At the DFT (PBEsol) level, Heusler Ni2MnSn [Fm-3m] (+1.6% biaxial strain in the (111) plane) shows a N(E) within ~0.2 eV of EF of 0.654 states/eV per atom, an average vF of 4.384 10⁵ m/s, a DOS spin polarization near EF of -27.44 %, a largest on-site spin moment of 3.404 Bohr magnetons, a strain energy of 6.203 meV per atom and a mean in-plane stress σ∥ (positive = tensile) of 4.855 GPa.
According to Tersoff (force field), Ge₉Si₅ [R3m] ((0001) biaxial strain, ε = +0.8%) has a strain energy of 1.670 meV per atom and a mean in-plane stress σ∥ (positive = tensile) of 1.527 GPa.
According to DFT (PBE), CaNi₅SrZn₅ [Cmm2] has a theoretical E_gap of 0.00 eV.
According to EAM (force field), hexagonal Mg₂Ni [P6₂22] (uniaxially strained by -1% along [0001]) (remark: doubtful: it relaxed to a cell whose proportions differ from the given one's by over 8%) has a strain energy of 0.324 meV per atom and a uniaxial stress σ (positive in tension) of -0.536 GPa.
At the DFT (PBE) level, Ga₃PSb₂ [I4/mmm] (keeping the In₃PSb₂ lattice) shows a ⟨dNN⟩ of 2.606 angstrom and a ⟨dNN⟩ (Ga site, 6-fold coordination) of 2.994 angstrom.
In the lab, PbS (galena, Fm-3m) shows a density of 7.58 g/cm³ (specific gravity). According to DFT (PBEsol), PbS [P63/mmc] has a ρ_calc of 7.625 g/cm³, a ⟨dNN⟩ of 2.970 angstrom, an a of 4.067 angstrom, a lattice constant c of 7.274 angstrom and a minimum nearest-neighbour distance for Pb of 2.970 angstrom.
At the PET-MAD-S 1.6 (machine-learned potential) level, Cu₃Ir [Cmmm] (external pressure of 8 GPa) shows an atomic volume of 12.1 Å^3/atom.
At the Stillinger-Weber (force field) level, CdHgSe2 [R3m] shows a polycrystalline shear modulus in the Voigt-Reuss-Hill approximation of 24.60 GPa, a Hill-averaged Young's modulus of 63.85 GPa, a c11 of 88.25 GPa, a c12 of 36.15 GPa, a c13 of 33.38 GPa and a c33 of 91.10 GPa.
According to DFT-LDA, C₂HfSi [P3m1] (remark: doubtful: it includes the strain energy of another functional's geometry) has a formation enthalpy of -0.07 eV per atom.
According to DFT (PBE), C₂N₃Nb₃Ru₂ [Amm2] has a formation enthalpy of -0.29 eV per atom.
According to PBE+D3(BJ), GeSe₆Sn₂ [C2/m] ((001) biaxial strain, ε = -1.2%) has a maximum distance from Ge to its first-shell neighbors of 2.608 angstrom and a perpendicular strain ε⊥ along the (001) normal of 0.933 %.
According to MACE-MPA-0 (machine-learned potential), AlGaIn₂O₆ [P6̄m2] ((0001) biaxial strain, ε = +2%) (remark: without LO-TO splitting) has a highest phonon wavenumber at q = 0 (without LO–TO splitting) of 699 cm^-1.